DFT results

Ti₃S₂Se₄ (P3̄m1) was studied in TM (remark: doubtful: it includes the strain energy of another functional's geometry), where its formation energy equals -1.3 eV per atom.